First-principles data

CdGeO3 (space group R-3c) was studied in HSE06 (remark: doubtful: it includes the strain energy of another functional's geometry), where its formation enthalpy equals -1.43 eV per atom. Within GFN1-xTB (tight binding), W2Mo2S7Se (space group P3m1) (remark: doubtful: it relaxed to a cell whose proportions differ from the given one's by over 8%) is found to have a theoretical electronic band gap of 0.62 eV. Within optB86b-vdW, KRb3Pd2H4 (space group Amm2) (uniaxial ε_[010] = -2.4%, ε⊥ = 0) is found to have a theoretical electronic band gap of 0.97 eV. Within HSE06, Ga4SnSb2Te (space group I-42m) is found to have a volume per atom of 29.5 Å³ per atom. Within r2SCAN, MgZn3SeS2Te (space group Amm2) is found to have an average distance from S to its 4 nearest neighbors of 2.404 angstrom. Ti2TaIn (space group P4/mmm) was studied in PBEsol, where its elastic stiffness c13 equals 96.61 GPa, its elastic stiffness c33 equals 165.7 GPa, its elastic stiffness c44 equals 87.67 GPa, its direction-averaged Drude plasma frequency equals 4.389 eV, its ħω_p,ab equals 4.873 eV and its Drude plasma frequency for light polarized along c equals 3.208 eV. Ta2PtCu3 (space group R-3m) was studied in r2SCAN, where its formation enthalpy equals -0.08 eV per atom. Within r2SCAN, MgNaAgSnS4 (space group I-4) is found to have a max. Γ phonon freq. (computed cell) of 348.9 cm^-1.